Formula, System, Theory, avg. in-plane σ2D (tension > 0) [N/m]
Pt3Te2, "2D slab, both in-plane lattice constants changed by -2%", DFT (PBE), -4.268
Sn4Se3STe4, "2D slab, both in-plane lattice constants changed by +1%", DFT (PBE), 0.652